* θ-MnN [I4/mmm]: PBEsol density of states within about 0.4 eV of the Fermi level 0.539 states/eV per atom, largest spin moment on one atom 2.767 μB [experiment: MnN (θ, tetragonally distorted rocksalt, I4/mmm): ordered moment 3.3 μB (for Mn, 298 K, neutron powder diffraction)]
* Ga3P3Te4Se2 [No. 2]: HSE06 calculated band gap 0.00 eV
* C2HgN2 [I-42d]: rVV10 lowest optical phonon at the zone centre (negative if imaginary) 11.91 cm⁻¹
* RbBiCl3F [Cm]: r2SCAN elastic Debye temperature 169.4 K
* ordered CdS0.2Te0.8 [No. 160]: r2SCAN volume 33.2 Å³ per atom
* Al3PtTi2 [No. 156]: HSE06 volume 16.2 Å³ per atom
* Zn2La2PSbO2 [No. 99], -1.5% strain applied along the [100] axis: LDA (remark: doubtful: the gap is so narrow that the bands may be crossed or inverted) calculated band gap 0.05 eV
* ZnLa3 [No. 123]: rMS-RPBEl density of states within about 0.2 eV of the Fermi level 1.206 states/eV per atom, mean Fermi velocity 3.500 10⁵ m/s